Within DFT (r2SCAN), TiNb₂N₃ (space group P6₃/mmc) is found to have a ρ(300 K) of 48.0 micro-ohm cm.
ordered V₃Al₀.₅Ga₀.₅ (space group Pm-3) was studied in MACE-MPA-0 (machine-learned potential), where its E_f equals -0.17 eV atom⁻¹.